{"formula": "KVN2", "sg": "Fd-3m", "xc": "HSE06", "lattice constant a [Å]": 8.176, "density [g/cm³]": 2.870, "mean distance to the nearest neighbour [Å]": 2.175}
{"formula": "PbB2SnO6", "sg": "#148", "xc": "GGA-PBEsol", "remark": "without LO-TO splitting", "highest zone-center phonon frequency [cm-1]": 1213}
{"formula": "ZrWCrC", "sg": "#187", "xc": "GGA-PBEsol", "density of states within about 0.2 eV of the Fermi level [states/eV per atom]": 0.998}
{"formula": "Sb6SeS5", "sg": "#1", "case": "at 0.5 GPa", "xc": "r2SCAN+D3(BJ)", "longest distance from Se to its first shell of neighbours [Å]": 3.070, "change in volume [%]": -2.028}
{"formula": "Pd9InPb2", "sg": "#164", "xc": "r²SCAN", "formation energy [eV/atom]": -0.36}
{"formula": "Zr2Co2Cu", "sg": "#71", "xc": "PET-OMat-S (machine-learned potential)", "remark": "without LO-TO splitting", "highest zone-center phonon frequency [cm-1]": 255}
{"formula": "NbPt2S4Te2", "sg": "#12", "xc": "HSE06+D3(BJ)", "remark": "doubtful: it includes the strain energy of another functional's geometry", "formation energy [eV/atom]": -0.44}
{"formula": "ordered Cs2.5K0.5As", "sg": "#187", "xc": "SevenNet-0 (machine-learned potential)", "remark": "without LO-TO splitting", "highest zone-center phonon frequency [cm-1]": 78}